According to EV93, Ag2AlGaS3Te (P1) (remark: doubtful) has a directional harmonic mean hole mass ⟨1/m_h*⟩⁻¹ of 0.556 mₑ.

According to r²SCAN+D3(BJ), monoclinic NbCdI4 (C2/m, #12) has a softest optical mode frequency at q = 0 (negative if unstable) of 47.67 cm⁻¹.